Calculations on the reaction [C5H8O2]H* + RuO4 → [C5H8O2]ORuO2(OH)* at a full inhibitor layer of pivalic acid (bound by tBuCOOH + OH* → C5H9O2* + H2O; 0.7 per nm²) on methylated a-SiO2 slab modeling SiOCH, bearing 2.8 Si-CH3 groups and 1.4 OH groups per nm² (1.45 nm² cell, gas at 10 Pa) with transition-state theory on r2SCAN+rVV10 (remark: not checked against measurements; one patch of a glass that a learned potential made; the slab may have a lower form; with estimated vibrations) yield a log10 of the site-normalised net rate (s⁻¹) at 150 °C, parallel reactions not considered of -7.0, a log10 of the site-normalised net rate (s⁻¹) at 250 °C, parallel reactions not considered of -5.6 and a log10 of the site-normalised net rate (s⁻¹) at 350 °C, parallel reactions not considered of -4.7.

With transition-state theory on rev-vdW-DF2//r2SCAN+rVV10, we obtain for the reaction N-H* + MoCl5 → N-MoCl4* + HCl at a full inhibitor layer of dichlorodimethylsilane (bound by SiMe2Cl2 + H* → SiC2H6Cl* + HCl; 2.6 per nm²) on a-Si3N4 with an areal density of 4.3 per nm² for NH2 and 4.3 per nm² for NH (1.16 nm² cell, gas at 10 Pa) (remark: not checked against measurements; from a constrained structure, not a true saddle; its edge-sharing tetrahedra may be unusually reactive; its electronic state is in doubt; one patch of a glass that a learned potential made; the slab has a lower form; with estimated vibrations) a log10 of the site-normalised net rate (s⁻¹) at 250 °C, parallel reactions not considered of -6.9, a log10 of the site-normalised net rate (s⁻¹) at 400 °C, parallel reactions not considered of -5.8 and a log10 of the site-normalised net rate (s⁻¹) at 550 °C, parallel reactions not considered of -5.1.